r²SCAN predicts that YMg$_4$ (space group I4/m) has a colour CIELAB (L*) of 84, a colour CIELAB (a*) of -2, a colour CIELAB (b*) of 1 and a colour CIELAB (C*) of 2.
r²SCAN gives La$_2$PtAl$_3$ (space group P6$_3$/mmc) a colour CIELAB (L*) of 81, a colour CIELAB (a*) of -1, a colour CIELAB (b*) of 0.00 and a colour CIELAB (C*) of 1.
r²SCAN predicts that Sc4PdAg2Al (space group R-3m) has a colour CIELAB (L*) of 73, a colour CIELAB (a*) of 0.00, a colour CIELAB (b*) of 2 and a colour CIELAB (C*) of 2.
r²SCAN predicts that Ca$_4$Ag$_2$N (space group I4$_1$/amd) has a colour CIELAB (L*) of 73, a colour CIELAB (a*) of -5, a colour CIELAB (b*) of 0.00 and a colour CIELAB (C*) of 5.
r2SCAN+rVV10 predicts that Rh$_2$SbTe$_2$ (space group P6$_3$/mmc) has a colour CIELAB (L*) of 77, a colour CIELAB (a*) of 2, a colour CIELAB (b*) of 5 and a colour CIELAB (C*) of 6.
r²SCAN predicts that Sr$_2$Zn$_2$Sn$_3$ (space group Cmcm) has a colour CIELAB (L*) of 81, a colour CIELAB (a*) of -1, a colour CIELAB (b*) of 2 and a colour CIELAB (C*) of 2.
r²SCAN gives HfNb$_{15}$ (space group Pm$\bar{3}$m) a colour CIELAB (L*) of 77, a colour CIELAB (a*) of 3, a colour CIELAB (b*) of -4 and a colour CIELAB (C*) of 5.
r²SCAN gives Pt2Bi (space group C2/m) a colour CIELAB (L*) of 83, a colour CIELAB (a*) of -2, a colour CIELAB (b*) of 6 and a colour CIELAB (C*) of 6.
r²SCAN predicts that ScZr2Zn (space group I4/mmm) has a colour CIELAB (L*) of 77, a colour CIELAB (a*) of 3, a colour CIELAB (b*) of 1 and a colour CIELAB (C*) of 3.
r²SCAN gives ScZr$_3$Al$_8$ (space group P3m1) a colour CIELAB (L*) of 79, a colour CIELAB (a*) of 0.00, a colour CIELAB (b*) of 2 and a colour CIELAB (C*) of 2.
r²SCAN predicts that IrAuIn$_4$ (space group P4/mmm) has a colour CIELAB (L*) of 75, a colour CIELAB (a*) of 14, a colour CIELAB (b*) of 3 and a colour CIELAB (C*) of 14.
r²SCAN predicts that Heusler Co$_2$MnGa (space group Fm$\bar{3}$m) has a colour CIELAB (L*) of 76, a colour CIELAB (a*) of 0.00, a colour CIELAB (b*) of -6 and a colour CIELAB (C*) of 6.
r²SCAN predicts that YMgPd5As2 (space group P4/mmm) has a colour CIELAB (L*) of 81, a colour CIELAB (a*) of 1, a colour CIELAB (b*) of 7 and a colour CIELAB (C*) of 7.
r²SCAN gives Ti2AuN (space group P63/mmc) a colour CIELAB (L*) of 78, a colour CIELAB (a*) of -3, a colour CIELAB (b*) of 1 and a colour CIELAB (C*) of 3.
r²SCAN predicts that La$_{10}$Ge$_3$P$_3$ (space group P$\bar{6}$2m) has a colour CIELAB (L*) of 72, a colour CIELAB (a*) of 3, a colour CIELAB (b*) of 2 and a colour CIELAB (C*) of 4.
r²SCAN predicts that Ca2LaRh (space group Pnma) has a colour CIELAB (L*) of 78, a colour CIELAB (a*) of 2, a colour CIELAB (b*) of 4 and a colour CIELAB (C*) of 5.
r²SCAN predicts that MgPdTe (space group Pnma) has a colour CIELAB (L*) of 67, a colour CIELAB (a*) of 2, a colour CIELAB (b*) of -2 and a colour CIELAB (C*) of 3.
r²SCAN predicts that Pd$_{14}$SnSb (space group P4/mmm) has a colour CIELAB (L*) of 82, a colour CIELAB (a*) of 1, a colour CIELAB (b*) of 2 and a colour CIELAB (C*) of 3.
r2SCAN+rVV10 predicts that K$_3$Tl$_2$PaSe$_6$ (space group C2/m) has a colour CIELAB (L*) of 56, a colour CIELAB (a*) of -1, a colour CIELAB (b*) of 1 and a colour CIELAB (C*) of 1.
r2SCAN+rVV10 gives RhIn6Sb2 (space group P-62m) a colour CIELAB (L*) of 86, a colour CIELAB (a*) of -1, a colour CIELAB (b*) of 3 and a colour CIELAB (C*) of 3.
r²SCAN gives LaScPt (space group P4/nmm) a colour CIELAB (L*) of 80, a colour CIELAB (a*) of -5, a colour CIELAB (b*) of 18 and a colour CIELAB (C*) of 19.
r²SCAN predicts that PdAu2Zn8 (space group Imm2) has a colour CIELAB (L*) of 87, a colour CIELAB (a*) of 1, a colour CIELAB (b*) of 0.00 and a colour CIELAB (C*) of 1.
r²SCAN predicts that Sc$_2$MgIr (space group P4/mmm) has a colour CIELAB (L*) of 76, a colour CIELAB (a*) of -2, a colour CIELAB (b*) of 12 and a colour CIELAB (C*) of 12.
r²SCAN gives Hf$_3$In$_4$ (space group P4/mbm) a colour CIELAB (L*) of 81, a colour CIELAB (a*) of -4, a colour CIELAB (b*) of 1 and a colour CIELAB (C*) of 4.